## amorphous InGaZnO4 of low density (4.75 g/cm³), In atom (bonded to 5 O; 2.54 Å from the defect) at an O vacancy (charge +2; the missing O was bonded to 2 In and 1 Ga; nearest metals Ga at 1.7 Å, In at 2.5 Å, In at 2.7 Å, Zn at 3.1 Å and In at 3.4 Å)
DFT (r2SCAN) results
remark: such values missed their lab check, which had only other elements; a learned potential made the glass
quadrupole coupling constant C_Q of ¹¹⁵In: 400 MHz
EFG asymmetry parameter η: 0.82